We ran r2SCAN, quasi-harmonic to first order on K₂Sn₂Se₃ (space group P2₁3, cubic) and found that its mean linear thermal expansion at 300 K by r2SCAN is 27.7 10⁻⁶/K, its mean Grüneisen parameter at 300 K by r2SCAN is 1.24 and its thermal pressure coefficient at 300 K by r2SCAN is 1.56 MPa/K.
When Al2SiO5 (space group Pmmn) is calculated with r2SCAN, quasi-harmonic to first order, the mean linear thermal expansion at 300 K by r2SCAN is 5.0 10⁻⁶/K, the mean linear thermal expansion from 300 to 1000 K by r2SCAN is 6.9 10⁻⁶/K, the mean Grüneisen parameter at 300 K by r2SCAN is 0.91, the thermal pressure coefficient at 300 K by r2SCAN is 2.47 MPa/K, the thermal expansion along a at 300 K by r2SCAN is 4.5 10⁻⁶/K and the thermal expansion along b at 300 K by r2SCAN is 4.9 10⁻⁶/K. When Al2SiO5 (andalusite, Pnnm) is measured, the Grüneisen parameter is 1.283 (298 K). When Al2SiO5 (sillimanite, Pnma) is measured, the linear thermal expansion coefficient is 4.6 10⁻⁶/K and the linear thermal expansion coefficient is 6.58 10⁻⁶/K (293 K).
When BiPO₄ (space group P2₁3, cubic) is calculated with r2SCAN, quasi-harmonic to first order, the mean linear thermal expansion at 300 K by r2SCAN is 14.7 10⁻⁶/K, the mean linear thermal expansion from 300 to 1000 K by r2SCAN is 15.8 10⁻⁶/K, the mean Grüneisen parameter at 300 K by r2SCAN is 1.06 and the thermal pressure coefficient at 300 K by r2SCAN is 2.30 MPa/K.
We ran r2SCAN, quasi-harmonic to first order on Cu₄PdO₅ (space group P4₂/m, tetragonal) and found that its mean linear thermal expansion at 300 K by r2SCAN is 5.3 10⁻⁶/K, its mean linear thermal expansion from 300 to 1000 K by r2SCAN is 6.8 10⁻⁶/K, its mean Grüneisen parameter at 300 K by r2SCAN is 0.86, its thermal pressure coefficient at 300 K by r2SCAN is 2.51 MPa/K, its thermal expansion along a at 300 K by r2SCAN is 6.2 10⁻⁶/K and its thermal expansion along b at 300 K by r2SCAN is 6.2 10⁻⁶/K.
We ran r2SCAN, quasi-harmonic to first order on tetragonal CsN₃ and found that its mean linear thermal expansion at 300 K by r2SCAN is 42.0 10⁻⁶/K, its mean Grüneisen parameter at 300 K by r2SCAN is 1.55, its thermal pressure coefficient at 300 K by r2SCAN is 2.14 MPa/K, its thermal expansion along a at 300 K by r2SCAN is 37.3 10⁻⁶/K, its thermal expansion along b at 300 K by r2SCAN is 37.3 10⁻⁶/K and its thermal expansion along c at 300 K by r2SCAN is 51.3 10⁻⁶/K.
When Sc₂BiTe (space group P6₃/mmc, hexagonal) is calculated with r2SCAN, quasi-harmonic to first order, the mean linear thermal expansion at 300 K by r2SCAN is 12.8 10⁻⁶/K, the mean linear thermal expansion from 300 to 1000 K by r2SCAN is 13.5 10⁻⁶/K, the mean Grüneisen parameter at 300 K by r2SCAN is 1.61, the thermal pressure coefficient at 300 K by r2SCAN is 2.46 MPa/K, the thermal expansion along a at 300 K by r2SCAN is 12.3 10⁻⁶/K and the thermal expansion along b at 300 K by r2SCAN is 12.3 10⁻⁶/K.
When LuZn₁₁ (space group Pm-3m, cubic) is calculated with r2SCAN, quasi-harmonic to first order, the mean linear thermal expansion at 300 K by r2SCAN is 17.8 10⁻⁶/K, the mean linear thermal expansion from 300 to 1000 K by r2SCAN is 18.4 10⁻⁶/K, the mean Grüneisen parameter at 300 K by r2SCAN is 1.88 and the thermal pressure coefficient at 300 K by r2SCAN is 4.89 MPa/K.